First-principles data

According to MACE-MPA-0 (machine-learned potential), ordered Hf0.8Ti0.2C [I4/m, tetragonal] has a lowest q = 0 optical phonon frequency ν_opt (minus sign if imaginary) of 149.1 cm⁻¹.